Computed values

compound; symmetry; case; method; remark; result
PtSe; P42/mmc; holes; HSE06 + spin-orbit coupling; -; "Seebeck coefficient at 300 K (doping 1e+18 per cm³) 597 μV/K; Seebeck coefficient at 300 K (doping 1e+19 per cm³) 400 μV/K; Seebeck coefficient at 300 K (doping 1e+20 per cm³) 208 μV/K; Seebeck coefficient at 300 K (doping 1e+21 per cm³) 71 μV/K"
Ca2ZnBiN; P4/mmm; -; r2SCAN; without LO-TO splitting; highest zone-center phonon frequency 459 cm-1
CaZn2N2; P-3m1; -; r2SCAN; -; formation energy -0.5 eV/atom
Ti3Ge; I-4; -; r2SCAN; -; "highest mode slope 3.9 cm-1/GPa; highest mode Gruneisen parameter 1.61; least Gruneisen parameter of modes from 50 cm-1 -0.1; bulk modulus 127 GPa"